{"formula": "monoclinic Ba3 Hf1 N6 Ti2 (001)", "sg": "C2/m, monoclinic", "xc": "RPBE", "remark": "on (001), C next to Ba, H to N", "RPBE energy of CH4 fragments coadsorbed on neighboring sites [eV]": 0.28}
{"formula": "YNiGe", "sg": "Pnma", "case": "(101) surface", "xc": "RPBE", "remark": "on (101), nearest to Ni", "RPBE energy of CH4 fragments coadsorbed on neighboring sites [eV]": -0.27}